Calculated properties

r2SCAN+rVV10 gives TlNbI3Br2Cl in P1, triclinic a bulk modulus B0 of 11 GPa.
r2SCAN+rVV10 predicts that Mg5Pd5Sb in Pmm2, orthorhombic has a bulk modulus B0 of 98 GPa.
DFT-r2SCAN predicts that Hf3ZrC4 in R-3m, rhombohedral has a bulk modulus B0 of 242 GPa.
DFT-r2SCAN gives LiGaAs in P-3m1, trigonal a bulk modulus B0 of 52 GPa.
DFT-r2SCAN gives Y6FeSb2 in P-62m, hexagonal a bulk modulus B0 of 61 GPa.
DFT-r2SCAN predicts that LuHfPt2Sn2 in I-42d has a bulk modulus B0 of 130 GPa.
r2SCAN+U predicts that KDy2CuO4 in P63/mmc, hexagonal has a bulk modulus B0 of 103 GPa.
r2SCAN+rVV10 predicts that TiSn2O4 in Pbam has a bulk modulus B0 of 68 GPa.
DFT-r2SCAN predicts that Mg3Ta3W2Au4 in P4/mmm, tetragonal has a bulk modulus B0 of 140 GPa.
DFT-r2SCAN predicts that Ag3TaS4 in P-43m, cubic has a bulk modulus B0 of 24 GPa.
r2SCAN+D4 gives Ti2CH2 in P-3m1, trigonal a bulk modulus B0 of 196 GPa.
r2SCAN+rVV10 predicts that K4Ba3Bi7O21 in P4/mmm has a bulk modulus B0 of 125 GPa.
DFT-r2SCAN predicts that La16Al15SbO48 in R3, rhombohedral has a bulk modulus B0 of 189 GPa.
DFT-PBEsol predicts that CrHf2Ge2TaN8 in P2221, orthorhombic has a bulk modulus B0 of 233 GPa.
r2SCAN+U gives Hg2CoMoO6 in P-1, triclinic a bulk modulus B0 of 33 GPa.
r2SCAN+rVV10 predicts that Ca9Sn3Si4O16I8 in P1, triclinic has a bulk modulus B0 of 37 GPa.
DFT-r2SCAN predicts that Ti7NbN8SBr7 in P4mm, tetragonal has a bulk modulus B0 of 28 GPa.
DFT-r2SCAN predicts that Ti3Co2Cu2Sb4 in P-4m2, tetragonal has a bulk modulus B0 of 119 GPa.
DFT-r2SCAN predicts that La2Lu5Pd4 in I4/mmm, tetragonal has a bulk modulus B0 of 60 GPa.
DFT-r2SCAN gives KMoF4 in P21/c, monoclinic a bulk modulus B0 of 39 GPa.
DFT-r2SCAN gives La2SnO2S2 in R-3m, rhombohedral a bulk modulus B0 of 87 GPa.
DFT-r2SCAN predicts that KInSe2 in Pbca, orthorhombic has a bulk modulus B0 of 21 GPa.
r2SCAN+rVV10 gives Li2Sr2Ca2Ge2Te4Se3 in R-3m, rhombohedral a bulk modulus B0 of 34 GPa.
r2SCAN+U predicts that Co3Mn5O9 in P21, monoclinic has a bulk modulus B0 of 126 GPa.
DFT-r2SCAN gives ScMg9N2 in R3m a bulk modulus B0 of 56 GPa.
DFT-r2SCAN gives K3Sr2P in P-3m1, trigonal a bulk modulus B0 of 8 GPa.
DFT-r2SCAN gives Ti3S4 in P63/m a bulk modulus B0 of 79 GPa.
DFT-r2SCAN gives Zr3N2 in R-3c, rhombohedral a bulk modulus B0 of 206 GPa.
DFT-r2SCAN predicts that SmMoO3 in Pnma, orthorhombic has a bulk modulus B0 of 193 GPa.
DFT-r2SCAN gives HfSnO4 in Pc, monoclinic a bulk modulus B0 of 180 GPa.
DFT-r2SCAN gives TaBP2O9 in P2/c, monoclinic a bulk modulus B0 of 60 GPa.
DFT-r2SCAN predicts that Mg2AsP in P212121 has a bulk modulus B0 of 58 GPa.